Computed values

At the PBE+D3(BJ) level, WSSe [P-6m2, No. 187] (remark: doubtful) shows an electron effective mass of 0.44 m_e.
At the PBE+U level, Bi2ScAlO6 [R3, No. 146] shows an electron effective mass of 0.55 m_e.
At the r2SCAN meta-GGA level, Mg2CdZn2S5 [Imm2, No. 44] shows an electron effective mass of 0.24 m_e.
According to optB88-vdW, MgGe2ZrO5 [P3m1] (+1.5% biaxial strain in the (0001) plane, other dimensions held) has an electron effective mass of 0.83 m_e.
According to DFT (PBE), SrPbTi2O6 [Fm-3m, No. 225] (remark: doubtful) has an electron effective mass of 0.63 m_e.
At the DFT (PBE) level, ZrP2S6 [Fdd2, No. 43] (+2.4% biaxial strain parallel to (100)) shows an electron effective mass of 1.51 m_e.
At the DFT (PBEsol) level, InAu7O4 [C2/m, No. 12] (remark: doubtful) shows an electron effective mass of 0.38 m_e.
At the r2SCAN meta-GGA level, Sc2BiAlO6 [R3, No. 146] (lattice parameters set to Sc2InAlO6 values) shows an electron effective mass of 0.80 m_e.
At the GFN1-xTB (tight binding) level, WMo3S8 [Pmm2] (+1.5% biaxial strain in the (010) plane, other dimensions held) (remark: doubtful: it relaxed to a cell whose proportions differ from the given one's by over 8%) shows an electron effective mass of 0.79 m_e.
At the GLLB-SC level, Ba2PbSnF8 [P4mm, No. 99] shows an electron effective mass of 0.67 m_e.
At the DFT (PBEsol) level, Ga5AlN6 [P3m1, No. 156] (under uniaxial strain of -1% in the [11-20] direction) shows an electron effective mass of 0.20 m_e.
According to DFT (PBEsol), CSiO4 [I-4, No. 82] has an electron effective mass of 0.56 m_e.